Calculated properties

PBEsol+DMFT run on CaCuO2 [P4/mmm], Bi substituting for Ca, 1 in 8 finished: highest long-lived on-site d-electron moment in the paramagnetic (PM) phase = 0.139 μB, maximum equal-time d-shell moment = 0.724 μB
PBEsol+DMFT run on BaSrTiS4 [P21/m], Y substituting for Sr, 1 in 4 finished: highest long-lived on-site d-electron moment in the paramagnetic (PM) phase = 0.517 μB, maximum equal-time d-shell moment = 1.506 μB
PBEsol+DMFT run on CaCoTeO6 [P312] finished: highest long-lived on-site d-electron moment in the paramagnetic (PM) phase = 1.002 μB, maximum equal-time d-shell moment = 1.542 μB
PBEsol+DMFT run on trigonal VMoSe2Te2 [P3m1], Mo-site Ga (Ga(Mo)), 1 in 4 finished: highest long-lived on-site d-electron moment in the paramagnetic (PM) phase = 0.769 μB, maximum equal-time d-shell moment = 1.982 μB
PBEsol+DMFT run on triclinic Ta2CuO6 [P-1], (100)-oriented surface, 14.6 Å film (remark: not the ground state) finished: highest long-lived on-site d-electron moment in the paramagnetic (PM) phase = 0.861 μB, maximum equal-time d-shell moment = 0.945 μB
PBEsol+DMFT run on orthorhombic ordered FeGa0.25Al0.75 [Pmmm], Fe-site Zn (ZnFe) (next to 6 Al and 2 Ga), 25% Zn finished: highest long-lived on-site d-electron moment in the paramagnetic (PM) phase = 0.517 μB, maximum equal-time d-shell moment = 1.750 μB
PBEsol+DMFT run on MnPd6Ni [P4/mmm], Co substituting for Ni, 1 in 4 finished: highest long-lived on-site d-electron moment in the paramagnetic (PM) phase = 4.146 μB, maximum equal-time d-shell moment = 4.222 μB
PBEsol+DMFT run on tetragonal GaMoO4 [I4_1md], (110)-oriented surface, 6.9 Å film finished: highest long-lived on-site d-electron moment in the paramagnetic (PM) phase = 1.217 μB, maximum equal-time d-shell moment = 1.860 μB
PBEsol+DMFT run on Co7Si [Fm-3m] finished: highest long-lived on-site d-electron moment in the paramagnetic (PM) phase = 0.654 μB, maximum equal-time d-shell moment = 1.611 μB
PBEsol+DMFT run on orthorhombic AgPdO3 [Cmmm], neutral antisite Pd on the Ag sublattice (PdAg) (8-fold site), 30-atom cell finished: highest long-lived on-site d-electron moment in the paramagnetic (PM) phase = 1.031 μB, maximum equal-time d-shell moment = 1.388 μB
PBEsol+DMFT run on MnCr2S4 [P-1], neutral Cr vacancy, 28-atom cell finished: highest long-lived on-site d-electron moment in the paramagnetic (PM) phase = 4.233 μB, maximum equal-time d-shell moment = 4.334 μB
PBEsol+DMFT run on orthorhombic Ga3Ru2Ca [Cmcm], (110)-oriented surface, 6.0 Å film finished: highest long-lived on-site d-electron moment in the paramagnetic (PM) phase = 0.141 μB, maximum equal-time d-shell moment = 1.468 μB, quasiparticle mass enhancement = 1.182
PBEsol+DMFT run on monoclinic Fe9AlSi6 [C2/m], far pair finished: highest long-lived on-site d-electron moment in the paramagnetic (PM) phase = 1.046 μB, maximum equal-time d-shell moment = 1.967 μB
PBEsol+DMFT run on cubic AgCo4Nb [F-43m], neutral antisite Co on the Ag sublattice (CoAg), 24-atom cell finished: highest long-lived on-site d-electron moment in the paramagnetic (PM) phase = 1.474 μB, maximum equal-time d-shell moment = 1.822 μB
PBEsol+DMFT run on cubic RuHfSb [F-43m] finished: highest long-lived on-site d-electron moment in the paramagnetic (PM) phase = 0.120 μB, maximum equal-time d-shell moment = 1.435 μB, quasiparticle mass enhancement = 1.068
PBEsol+DMFT run on WCr [Imma], (001) surface, 4.3 Å film finished: highest long-lived on-site d-electron moment in the paramagnetic (PM) phase = 0.339 μB, maximum equal-time d-shell moment = 1.984 μB, quasiparticle mass enhancement = 1.237